Calculated properties

Compound & Symmetry & Case & Theory & Result \\
\hline
YSc$_{2}$AlN$_{4}$ & No. 10 & - & PBEsol & cell volume per atom 11.4 Å3/atom \\
CoCu$_{4}$ & No. 12 & (100) surface plane, 3.6 Å slab & PBEsol & surface energy 2.05 J/m2 \\